- amorphous-phase InGaZnO4, In atom (bonded to 5 O; to 6 O without the defect; 2.23 Å from the defect) at an O vacancy (charge +2; the missing O was bonded to 2 In and 1 Zn; nearest metals In at 2.2 Å, Ga at 2.4 Å, Zn at 2.7 Å, Ga at 3.0 Å and In at 3.0 Å): r2SCAN (remark: not checked against measurements; a learned potential made the glass; without the cell's charged background, about 0.2 eV higher per unit of positive charge; with the core hole its sign may differ) initial-state In 1s binding energy relative to the average for indium in the defect-free film -0.06 eV, initial-state chemical shift of the In 1s XPS binding energy from the same atom's defect-free value -0.08 eV